In5Ga2P2As5 (Cm), Cd substituting for In (site 1 of 5), 1 in 20
functional: HSE06
calculated largest eigenvalue gap in the neighborhood of the Fermi level: 0.557 eV
calculated energy of the lowest unoccupied state relative to the highest occupied state: 0.000 eV

tetragonal PtS (platinum sulfide) (P4_2/m, #84), Ir_Pt defect (site 1 of 3), substitution level 1/16
functional: GW (G0W0@r²SCAN)
calculated largest eigenvalue gap in the neighborhood of the Fermi level: 0.429 eV
calculated energy of the lowest unoccupied state relative to the highest occupied state: 0.297 eV
expt.: undoped PtS (P42/mmc): optical gap 0.8 eV (300 K, direct)

Sr4GeTeI2 (P2/m), As substituting for Ge, 1 in 4
functional: HSE06
calculated largest eigenvalue gap in the neighborhood of the Fermi level: 0.689 eV
calculated energy of the lowest unoccupied state relative to the highest occupied state: 0.000 eV

rhombohedral In7Te10 (indium telluride) (R32, #155), Sn_In defect (site 1 of 3), substitution level 1/14
functional: r²SCAN+rVV10
remark: doubtful: a missing or small moment may come from starting with too little spin, or none
calculated largest eigenvalue gap in the neighborhood of the Fermi level: 0.876 eV
calculated energy of the lowest unoccupied state relative to the highest occupied state: 0.000 eV